According to r2SCAN, a (010)-oriented surface of sodium tin antimonide (Na3SnSb3) (P2_1/c, no. 14) (remark: on (010), O next to Na, H to Sb) has a H2O dissociation barrier relative to the adsorbed molecule at the r2SCAN level of 0.82 eV, an ETS for H2O dissociation in r2SCAN of -0.027 eV and a dissociative chemisorption energy of H2O with fragments on neighbouring sites at the r²SCAN level of -0.03 eV.
At the r2SCAN level, a (10-11)-oriented surface of hexagonal tantalum diboride (remark: on (10−11), O next to Ta, H to B and Ta) shows a H2O dissociation barrier relative to the adsorbed molecule at the r2SCAN level of 0.73 eV, an ETS for H2O dissociation in r2SCAN of -0.05 eV and a dissociative chemisorption energy of H2O with fragments on neighbouring sites at the r²SCAN level of -0.80 eV.
At the r2SCAN level, a (201)-oriented surface of hafnium molybdenum silicide (Hf5MoSi4) (P4/m, no. 83) (remark: on (201), O nearest to Hf, H to Si) shows a H2O dissociation barrier relative to the adsorbed molecule at the r2SCAN level of 0.12 eV and an ETS for H2O dissociation in r2SCAN of -0.996 eV.
According to r2SCAN, a (114)-oriented surface of iron cobalt silicide (Fe3Co4Si) (I4/mmm, no. 139) (remark: on (114), O next to Fe, H to Co and Fe) has a H2O dissociation barrier relative to the adsorbed molecule at the r2SCAN level of 0.64 eV, an energy barrier for dissociating gaseous H2O on the surface (r²SCAN) of 0.06 eV and an ETS for H2O dissociation in r2SCAN of 0.065 eV.
At the r2SCAN level, a (111)-oriented surface of L12 Ni3Sn (remark: on (111), next to Ni) shows a H2O dissociation barrier relative to the adsorbed molecule at the r2SCAN level of 0.73 eV, an energy barrier for dissociating gaseous H2O on the surface (r²SCAN) of 0.45 eV, a dissociative chemisorption energy of H2O with fragments on neighbouring sites at the r²SCAN level of -0.50 eV and an ETS for H2O dissociation in r2SCAN of 0.446 eV.
According to r2SCAN, a (110)-oriented surface of intermetallic Ta2NbRu (Fm-3m, no. 225) (remark: on (110), O next to Nb and Ta, H to Ta) has a H2O dissociation barrier relative to the adsorbed molecule at the r2SCAN level of 0.32 eV and an ETS for H2O dissociation in r2SCAN of -0.53 eV.
At the r2SCAN level, a (121)-oriented surface of intermetallic Ni4Ir (I4/m, no. 87) (remark: on (121), O next to Ni, H to Ir) shows a H2O dissociation barrier relative to the adsorbed molecule at the r2SCAN level of 0.77 eV, an energy barrier for dissociating gaseous H2O on the surface (r²SCAN) of 0.26 eV, a dissociative chemisorption energy of H2O with fragments on neighbouring sites at the r²SCAN level of -0.91 eV and an ETS for H2O dissociation in r2SCAN of 0.263 eV.
At the r2SCAN level, the (131) surface of LaCoGe2 (Cmcm) (remark: on (131), O next to La, H to Ge and La) shows a H2O dissociation barrier relative to the adsorbed molecule at the r2SCAN level of 0.44 eV and an ETS for H2O dissociation in r2SCAN of -0.331 eV.